DFT results

According to HSE06 hybrid DFT, interstitial hydrogen near the interfaces of SiO2 with the two polar faces of 4H-SiC (model 3) (5.0 Å into the amorphous SiO2 from interface 1, the Si face, (0001), of 4H-SiC against SiO2, bonded to 1 O at charge +1, bonded to 1 Si at charge -1) (remark: one site in one model; this method missed its lab check) has an isotropic 1H hyperfine parameter at the most spin-polarized atom in charge state 0 of 1457.2 MHz.
According to HSE06 hybrid DFT, interstitial H near the interface of amorphous Al2O3 on ZnO(11-20) (0.8 Å into the ZnO from interface 1, bonded to 1 O at charge +1, bonded to 2 Zn at charge -1) (remark: one site in one model; this method missed its lab check) has an isotropic 1H hyperfine parameter at the most spin-polarized atom in charge state 0 of 842.0 MHz.
According to HSE06 hybrid DFT, interstitial hydrogen close to the interface between Al2O3 and Al0.25Ga0.75N(0001) (4.6 Å into the amorphous Al2O3 from interface 2, the N face, (000-1), of Al0.25Ga0.75N against Al2O3, bonded to 1 O at charge +1, bonded to 2 Al at charge -1) (remark: one site in one model; this method missed its lab check) has an isotropic 1H hyperfine parameter at the most spin-polarized atom in charge state 0 of 1234.7 MHz.
At the HSE06 hybrid DFT level, interstitial H near the interface of SiO2 on Si(110) (4.4 Å into the amorphous SiO2 from interface 1, bonded to 1 O at charge +1, bonded to 1 Si at charge -1) (remark: one site in one model; this method missed its lab check) shows an isotropic 1H hyperfine parameter at the most spin-polarized atom in charge state 0 of 1454.3 MHz.